1. tantalum niobium phosphide (TaNb₃P₄) [Pmm2, orthorhombic]: GGA-PBE (remark: doubtful: it includes the strain energy of another functional's geometry) formation energy -1.02 eV/atom
2. iridium palladium nickel germanide (IrPd₂NiGe₂) [P-4m2, tetragonal], +1.6% uniaxial strain along [001], other dimensions held: GGA-PBE calculated band gap 0.00 eV
3. Al₂AsP [P-4m2, tetragonal], -1.5% uniaxial strain along [110], other dimensions held: PBE+D3(BJ) mean electronic relative permittivity 8.781
4. titanium cobalt aluminum nitride (Ti₄CoAlN₂) [P-6m2, hexagonal], +3% uniaxial strain along [0001], other dimensions held: r²SCAN density of states within about 0.2 eV of the Fermi level 0.765 states/eV per atom, energy relative to the unstrained cell 10.89 meV/atom, uniaxial stress, positive in tension 9.486 GPa
5. Pb₄SSeTe₂ [C2, monoclinic]: LDA volume 29.2 Å³/atom
6. magnesium platinum oxide (MgPtO₂) [R-3m, rhombohedral], +3% uniaxial strain along [11-20], other dimensions held: GGA-PBE density of states within about 0.2 eV of the Fermi level 0.875 states/eV per atom, mean Fermi velocity 2.421 10⁵ m/s, energy relative to the unstrained cell 5.022 meV/atom, uniaxial stress, positive in tension 4.542 GPa
7. Ti2CoNiSi2 [P21/m]: GGA-PBE mean distance from the Co site to its 4 nearest neighbours 2.301 Å
8. barium zirconium titanium oxide (Ba₂ZrTiO₆) [Fm-3m, cubic]: LDA electron effective mass 0.57 m_e